First-principles data

rev-vdW-DF2 run on Ni(CO) on Si-precovered (10.4 nm⁻²), Si-terminated NiSi2(111), 1.15 nm² cell finished: q_ads (Bader) = -0.20 e, change in work function due to adsorption = 0.08 eV, highest harmonic wavenumber of the adsorbate = 1985 cm-1
DFT-HSE06 run on cubic BAs [F-43m], C migration by the interstitial mechanism, path: the lowest for long-range travel, charge 0 (remark: a change of spin could lower the barrier; not checked against measurements) finished: minimum eigenvalue of ΔP_ij = P_ij(saddle) − ⟨P_ij(ground state)⟩, averaged over orientations, P being the elastic dipole tensor (positive for expansion) = -7.7 eV, intermediate principal component of the activation elastic dipole, saddle point minus orientation-averaged ground state (positive if it expands the crystal) = -4.6 eV, largest eigenvalue of ΔP_ij = P_ij(saddle) − ⟨P_ij(ground state)⟩ averaged over orientations (positive for lattice expansion) = 13.8 eV
ωB97M-V//r2SCAN+rVV10 run on CO adsorbed on GaN(0001) with 3/4 ML Cl (three Cl per four top Ga atoms), coverage 0.95 per nm², intact (remark: not checked against measurements; distant slab atoms move, so it may depend on the cell's size; the slab has an unscreened polarization field) finished: E_ads (negative for stable adsorption) = -0.15 eV
LDA on r2SCAN+rVV10 geometries run on (001)-oriented polar orthorhombic ZrO2 (space group Pca2_1) between short-circuited (110)-oriented tungsten electrodes, 8 cation planes thick, bcc W strained to fit the film, abrupt single-domain model, polarization counted from cubic fluorite, with 1/2 F added for each outermost cation at its top interface (remark: not checked against measurements) finished: average electron barrier of the two contacts, poled up minus poled down = 0.07 eV, E_up − E_down per unit area = -0.08 J m-2
HSE06 ΔSCF on r2SCAN+rVV10 geometries run on TiO2(001) (anatase, hydroxylated, terminal OH at 4.7 nm⁻²), surface O atom (bonded to Ti, and to Ti of the adsorbate; 0.1 Å below the adsorbate-free surface's top heavy atom; one of 2 alike) beside the adsorbed product of the step (O)2Ti(OiPr)2* + H2O → (O)2Ti(OH)(OiPr)* + iPrOH (earlier: Ti(OiPr)4 binds at O-H and loses OiPr as iPrOH, then the grafted group loses OiPr as iPrOH to another O-H), coverage 0.78 per nm² (remark: its lab check passed, but had no case like this; the real surface's full reconstruction is left out; the product may have lower forms) finished: E_B(O 1s) (adsorbate-free surface E_vac = 0, calibrated to one experimental line) = 535.86 eV, XPS chemical shift of O 1s from the substrate component = 0.11 eV
PBEsol at r2SCAN's lattice run on HfO2 (hafnium oxide) [Pca2_1], defect pair of carbon at the oxygen position and fluorine at the oxygen position (C_O–F_O), charge +1, at a 3-fold site of O, C1 symmetry (remark: the structure may be metastable in r2SCAN) finished: bond length r(C–O) at the defect centre (96-site cell, one-point Brillouin-zone sampling) = 1.579 angstrom, mean F–Hf distance over 2 neighbors of the defect F atom in a 96-site cell with one k-point = 2.177 angstrom
r2SCAN+rVV10 run on 4H-SiC(0001):OH (1 OH per top Si), band of the bend of OH bonded to Si (5 modes per cell) at the reacting site after the step O-H* + MoO2Cl2 → O-MoO2Cl* + HCl, 1.0 nm² cell (remark: not checked against measurements; an idealized termination; the product may have lower forms) finished: IR intensity per cell from the dynamic dipole normal to the surface = 140 km/mol
r2SCAN+rVV10 run on Ge(111) covered by 1 ML H (one per top Ge atom), etch step (*Ge)3GeBr + Br2(g) → (*Ge)2GeBr2 + *GeBr (Br2 breaking the Ge-Ge back bond), 1.25 nm² cell (remark: not checked against measurements; a ligand bridges two atoms, which the equation doesn't show; other bonds change too) finished: reaction energy relative to the separated reactants = 0.24 eV
DFT (LDA) run on perovskite polymorph of KTaO3, (110) film at +2% biaxial strain, space group Cmm2, pseudocubic axes a ≤ b (remark: not checked against measurements) finished: mean polar displacement Δ_Ta along a = 0.000 angstrom, average Ta polar off-centering along b = 0.000 angstrom, mean Ta polar displacement along the c axis = 0.093 angstrom
PBE0-D3(BJ)//ωB97X-D3(BJ) run on the gas-phase oxidative addition Pt(CH3)2(CO)2 + SiH2Cl2 → Pt(SiH2Cl)(CH3)2Cl(CO)2 (remark: the same calculation in ωB97M-V missed its lab check on transition metals' reaction enthalpies; the path may end in a higher isomer of the product) finished: enthalpy of reaction at 298 K = 50.8 kJ/mol
r2SCAN on HSE06 geometries run on ZrSiO4 [I41/amd], N on O's site next to a vacancy of O, charge +2, spin 1/2, about Cs symmetry, nucleus: Zr with 6 O at 2.01 to 2.22 Å and 1 N at 2.28 Å, 2.28 Å from the atom with the most spin finished: e²qQ/h (⁹¹Zr) = -59.0 MHz, net spin within the atom's Voronoi cell = -0.016 electrons
r2SCAN+rVV10 run on 5-atom Fe cluster on bare CoSi2(111), ending in a Si-Co-Si trilayer, lowest heaped or upright form finished: minimum Fe-Fe interatomic distance in the cluster = 2.28 angstrom, shortest bond length to surface Si = 2.30 angstrom, q_B(cluster) = 0.83 e, net spin magnetization of the cluster by Hirshfeld partitioning = 14.1 μB, E_adh (vs. isolated cluster at its as-adsorbed geometry, positive if bound) = 13.49 eV
r2SCAN-D4/SMD//B3LYP-D4 run on aqueous reaction SiF3-N(SiH3)2 + HF2⁻ (Si–N scission, SiN_x cluster model), 1 further explicit water, etchant at 1 mol/L, associative path (remark: this method missed its lab check; with so few waters the barrier may be far off; ωB97M-V's Si-N barriers are far below those from measured etch rates) finished: Gibbs energy of activation at 25 °C taken as the largest increase from the reactants or any preceding minimum = 43.9 kJ/mol, log10 of the per-bond transition state theory rate in s⁻¹ at 25 °C in 1 M etchant = 5.1
r2SCAN with HSE06 band edges + a polaron self-interaction correction run on Al7BN8 [Cm], Ca on B's site, an ordered alloy (remark: this method missed its lab check on levels) finished: ZPL position for electron capture by a center of charge 0 = 4.13 eV, reorganization energy for electron capture by the q = 0 defect = 0.72 eV, mean phonon energy ħω for electron capture at q = 0 = 82 meV, lower limit of the Huang-Rhys parameter for electron capture at q = 0 = 8.8, classical barrier for electron capture by multiphonon emission at a center of charge 0 = 4.06 eV, PL FWHM (300 K, electron capture, initial charge 0) = 0.60 eV
binary-encounter-Bethe (BEB) theory on G0W0 levels//ωB97X-D3(BJ) run on gaseous SnMe2(NH2), name: amidodimethyltin (remark: not checked against measurements) finished: total electron ionization cross section at 50 eV = 13.8 Å², total electron ionization cross section at 70 eV = 14.1 Å², total electron ionization cross section at 100 eV = 13.4 Å², total electron ionization cross section at 200 eV = 10.2 Å², total electron ionization cross section at 500 eV = 5.81 Å², total electron ionization cross section at 1000 eV = 3.48 Å²
r2SCAN+rVV10//rev-vdW-DF2 run on HCHO adsorbed on Al/Cu-terminated θ-CuAl2(101) (remark: the same calculation in rev-vdW-DF2 missed its lab check) finished: adsorption energy (negative values indicate binding) = -1.81 eV, formation energy w.r.t. CH4(g) + H2O(g) + H2(g) = 0.80 eV
HISS + transition-state theory with a kT/h prefactor run on an O vacancy near the interface of SiO2 on Si0.5Ge0.5(001) strained to Si, 2.0 Å into the amorphous SiO2 from interface 1, total charge +1, reaction: among the atoms of Si-H-Si, a step that breaks Si-H and forms Si-Si and O-H (remark: one path at one site in one model; a more direct path may be much lower; the products have a lower arrangement; not checked against measurements) finished: decadic logarithm of the ZPVE-corrected rate constant of the reverse reaction in s⁻¹ at 125 °C = -8.7, decadic logarithm of the ZPVE-corrected rate constant of the reverse reaction in s⁻¹ at 400 °C = 0.4
DFT-HSE06 run on O vacancy close to the Si(111)/SiO2 interface, 2.5 Å into the amorphous SiO2 from interface 2, at a site bonded to 2 Si (remark: one site in one model; one charge is only metastable; the carrier is trapped on other atoms nearby; its rebonding leaves an atom further out short of a bond; the defect moves or rebonds away from this site; this method missed its lab check) finished: trap energy E_T − E_V for the +1/0 transition, referenced to the Si valence band = -2.23 eV, trap energy E_T − E_V for the +1/0 transition, with respect to the a-SiO2 valence band = 1.39 eV
r2SCAN-D4/SMD//B3LYP-D4 with no outer waters run on aqueous conversion of [Co(C7H4O3)(H2O)4] (octahedral, quartet, ligand bound by 1 carboxyl O and 1 phenolic O) to [Co(C7H4O3)(H2O)5] (octahedral, quartet, ligand bound by 1 carboxyl O), balanced by liquid water; ligand, in any protonation state: salicylate (remark: not checked against measurements) finished: standard Gibbs energy difference (products − reactants) at 25 °C = 29.7 kJ/mol
PBE0-D3(BJ)/SMD//B3LYP-D4 run on the aqueous cleavage of the Ti-O bond of Ti(OH)3-OTi(OH)3 (a cluster model of TiO2) by HF with H3O⁺, 3 further explicit waters, etchant at 1 mol/L, its parts already together, an alternative to the lowest path found, a path on which the metal first binds the new group (remark: this method missed its lab check; the metal has fewer neighbors than in many solids, so may react far more easily than its film; the metal may hold too few waters; ωB97M-V's barriers on metals are below measured ones; forms with a further bridge, which can be much lower, were left out) finished: Gibbs energy of activation at 25 °C taken as the largest increase from the reactants or any preceding minimum = 54.8 kJ/mol
DFT-r2SCAN run on S substituting for Co at the coincidence interface of B20 CoSi(001) with bcc Ta(110), one solute atom per 1.15 nm², matched at 6:15 surface cells, rotated by 1°, Ta strained by 2.7% and -3.2% (remark: not checked against measurements; an idealized interface, with no sites tried inside the Ta; r2SCAN probably overstates its magnetism; a lower, rearranged form isn't counted; the host has moments that may be an artifact; the interface was relaxed in a higher electronic state; the solute relaxes over 1 Å off that site) finished: minimum segregation energy over all sites, relative to a substitutional site in bulk CoSi (negative if bound) = -4.45 eV
LAK on r2SCAN geometries run on amorphous In-Ga oxide (In:Ga = 1:1), In atom (neighbours O at 2.02, 2.05, 2.09 and 2.18 Å; nearest metal Ga at 3.10 Å; 2.2 Å from the defect) at an O vacancy with one H 3.1 Å away (charge 0; as H on metal; the missing O was bonded to 1 In and 2 Ga; the metals nearest to the vacant site are Ga at 1.9 Å, Ga at 2.2 Å, In at 2.2 Å, Ga at 2.6 Å and Ga at 3.5 Å) (remark: not checked against measurements; a learned potential made the glass; it may ionize in a larger cell; the isotropic part lacks core polarization; this form is never the stable one in HSE06) finished: A_iso(¹¹⁵In) = 448 MHz, ¹¹⁵In A-tensor principal value (smallest by absolute value) = 425 MHz, intermediate-magnitude principal value of the ¹¹⁵In hyperfine tensor = 427 MHz, ¹¹⁵In hyperfine interaction along the principal axis of strongest coupling = 491 MHz
HSE06 on r2SCAN geometries run on amorphous indium zinc oxide with an atomic In:Zn ratio of 2:1, O atom (bonded to 3 In and 1 Zn; 3.97 Å from the defect) at an O vacancy holding one H (charge +1; as H on metal; the missing O was bonded to 3 In and 1 Zn; nearest metals In at 1.9 Å, In at 2.3 Å, In at 2.3 Å, Zn at 2.7 Å and In at 3.3 Å) (remark: such values missed their lab check; a learned potential made the glass; the sign means little, as η is near 1) finished: C_Q(¹⁷O) = 2.13 MHz
rev-vdW-DF2 + harmonic transition-state theory run on inward diffusion of H at the Si-terminated ZrSi2(021) surface, axes c < a < b, the most weakly bound atom of an adsorbed layer of 9.8 H atoms/nm² (6 per cell), with the others left on the surface, from its most stable site on the surface to that up to 2.58 Å deep, no tunneling (remark: not checked against measurements) finished: log10 k (k in s⁻¹) at 200 °C = 1.4, log10 k (k in s⁻¹) at 300 °C = 3.4, log10 k (k in s⁻¹) at 400 °C = 4.8
binary-encounter-Bethe (BEB) theory on G0W0 levels//ωB97X-D3(BJ) run on gaseous SnH3(SH), name: trihydrido(sulfanyl)tin (remark: not checked against measurements) finished: total electron ionization cross section at 70 eV = 9.67 Å², total electron ionization cross section at 100 eV = 8.87 Å², total electron ionization cross section at 200 eV = 6.46 Å², total electron ionization cross section at 500 eV = 3.54 Å², total electron ionization cross section at 1000 eV = 2.08 Å²
DD-r2SCAN run on C-type O3Y2, defect pair of hafnium at the yttrium position and an oxygen monovacancy (Hf_Y–V_O), in its lowest form at each charge (remark: a doubtful electronic state; not checked against measurements) finished: relaxation volume ΔV_rel of the -1 charge state, Fermi energy at the valence band edge = -0.2 Å^3, relaxation volume in charge state -1 with the Fermi level at the conduction band minimum = -4.9 Å^3, biaxial strain coefficient of the defect formation energy ((001) plane, tensile positive), lowest value over all orientations, charge state -1, Fermi energy at the valence-band edge = -2 meV/%, upper bound over defect orientations of the formation energy change per unit tensile biaxial strain in the (001) plane, charge -1, Fermi level at VBM = 10 meV/%, lowest slope of formation energy vs. tensile strain among defect orientations, uniaxial stress along [110], charge -1, Fermi level at the valence band maximum = -31 meV/%, maximum strain derivative of the defect formation energy over orientations, uniaxial tension along [110], charge state -1, Fermi level at the VBM = 39 meV/%
PBEsol ΔSCF on HSE06 geometries run on SiO2/GaN (polar faces), Ga atom (bonded to 1 O at 1.79 Å and 2 N at 1.84 to 1.85 Å; bonded to the added O; 0.9 Å into the GaN from the interface at the Ga face (0001) of GaN) at a Ga dangling bond (backed by three N) with added O (charge +1; 0.3 Å into the GaN from the interface at the Ga face (0001) of GaN) in a stack (remark: atoms' shifts narrowly missed their lab check; one small model of the interface) finished: ΔE_B(Ga 2p) relative to the same atom in the defect-free system = 1.57 eV, ΔE_B^initial(Ga 2p) vs. the same atom without the defect = 1.46 eV, core-hole screening contribution to the Ga 2p shift with respect to the same atom in the absence of the defect = 0.11 eV
RPBE//r2SCAN+rVV10 run on hexagonal La2O3(0001) surface, bare, etch step CHF3(g) → CHF2 (on 1 La and 1 O) + F (on 3 La), with the surface's La-O formed (CHF3 breaking its C-F bond), 1.20 nm² cell (remark: not checked against measurements; a lower path may exist) finished: intrinsic activation barrier (referenced to the adsorbed reactants) = 2.34 eV, barrier height relative to the separated reactants = 2.44 eV, reverse activation energy = 3.52 eV, effective barrier (largest energy rise from an earlier to a later state along the pathway) = 2.44 eV
DFT-r2SCAN run on corundum (Al2O3), interstitial iridium (Ir_i), charge +1 (remark: such values missed their lab check) finished: O 1s initial-state CLS (binding-energy scale, perfect-crystal reference) of one atom at a distance of 3.0 Å from the defect centre = 0.47 eV, initial-state chemical shift of the O 1s binding energy with respect to the defect-free host, averaged over 2 atoms located 3.6 Å from the center of the defect = 0.74 eV, O 1s initial-state CLS (binding-energy scale, perfect-crystal reference) of one atom at a distance of 3.8 Å from the defect centre = 0.65 eV
ωB97M-V/C-PCM//B3LYP-D4 run on H3O⁺-mediated Si–O bond hydrolysis in SiF3–OSiH3 (SiO2 cluster model) in aqueous solution, no further explicit waters, etchant at 1 mol/L, associative path (remark: this method missed its lab check; a structure keeps a stray imaginary mode; with so few waters the separated reactants lie too high, so the etchant seems too reactive) finished: ΔG of the reactant complex vs. separated reactants (25 °C) = 31.9 kJ/mol
r2SCAN+rVV10//rev-vdW-DF2 run on HCl* → Cl* + H* on CoAl(110) (Al/Co-terminated) with 7.7 Cl/nm² preadsorbed, 0.91 nm² cell (remark: the same calculation in rev-vdW-DF2 missed its lab check on clean surfaces' barriers; the saddle is mainly another motion than the bond's breaking; the slab's lower magnetic state isn't used; the clean surface's value is doubtful) finished: coverage-induced shift of the transition-state energy from its clean-surface value, both relative to the gas phase = 0.47 eV
DFT-r2SCAN run on RuSi (ruthenium silicide) [Pm-3m], germanium diffusion via vacancies, on Ru's site, paired with a vacancy of Ru finished: Bader charge on Ge in the most stable configuration = -0.07 e, magnetic moment of Ge in the lowest-energy state = 0 μB, defect relaxation volume in the ground state = 0.5 Å^3, closest Ge-Si contact in the lowest-energy structure = 2.54 angstrom, closest Ge-Ru contact in the lowest-energy structure = 2.69 angstrom